Simulation summary

antipolar orthorhombic (Pbca) HfO2 with S on 1.56% of the anion sites (no external stress, supercell composition Hf32O63S) was studied in r2SCAN+rVV10, where its mean Bader net atomic charge on hafnium equals 2.72 e, its mean Bader net atomic charge on oxygen equals -1.36 e and its mean Bader net atomic charge on sulfur equals -1.15 e.
Within r2SCAN, an O vacancy with 2 N in place of 2 O beside it near the interface of orthorhombic Hf0.5Zr0.5O2(100) on amorphous SiO2 (within orthorhombic-phase Hf0.5Zr0.5O2 at a distance of 0.7 Å from interface 1) (remark: one site in one model; a lower state of another sort isn't counted; involves a charge at which two N have bonded as N2 or its anion; the defect moves or rebonds away from this site; includes a wider rearrangement of the stack; not checked against measurements) is found to have a passivation reaction energy (negative if exothermic) exchanging atoms with N2 molecules and O2 molecules (Fermi level at mid-gap of orthorhombic Hf0.5Zr0.5O2) of 6.68 eV.